Simulation summary

one Sc-for-Si substitution 1.4 Å deep in NiSi2(111) with Si termination by rev-vdW-DF2 => height of the scandium atom over the uppermost atoms of the pristine surface -1.34 Å, off-site displacement of Sc 0.10 Å, distance between Sc and the closest Ni atom 2.42 Å, distance between Sc and the closest Si atom 2.68 Å, Bader charge of the scandium atom 1.35 e, max. host atom displacement 0.16 Å
substitutional Sc impurity at a lattice site 5.2 Å beneath the (110) surface of Rh by rev-vdW-DF2 (remark: run without spin, though it may be magnetic) => height of the scandium atom over the uppermost atoms of the pristine surface -5.26 Å, off-site displacement of Sc 0.03 Å, distance between Sc and the closest Rh atom 2.66 Å, Bader charge of the scandium atom 1.43 e, max. host atom displacement 0.08 Å